First-principles data

Crystal	Space group	Method	Remark	Heat of formation [eV per atom]
Nb1 O8 Sr3 Ta1	R3m	r2SCAN meta-GGA	-	-3.21
Ga4 H4 K3 Rb1	Pm	SOGGA	-	-0.16
Cl4 Cs1 Cu2 Tl1	I222	r2SCAN+SOC	doubtful: it includes the strain energy of another functional's geometry	-1.12
P1 Pt1 S1	P2<sub>1</sub>3	DFT (PBEsol)	-	-0.53
rhombohedral Y<sub>2</sub>Ni<sub>7</sub>	-	r2SCAN meta-GGA	-	-0.34
Ni4 Pt5	I4/mmm	r2SCAN meta-GGA	-	-0.09
Al6 Co1 Cu1 Pt4	I4/mmm	BLYP	doubtful: it includes the strain energy of another functional's geometry	-0.73
Ag2 Au3 In4	P3m1	PET-OMAD-S (machine-learned potential)	-	-0.12
Nb3 Pt1 S8	P-3m1	HSE06+D3(BJ)	-	-0.93
Cs2SiH6	P-3m1	PBEsol+D3	doubtful: it includes the strain energy of another functional's geometry	-0.38
Co1 Pd1 Ti4	P4/mmm	DFT (PBEsol)	-	-0.38
Ge1 Si2 Ta3 Zr3	P-62m	mBEEF	doubtful: it includes the strain energy of another functional's geometry	-0.56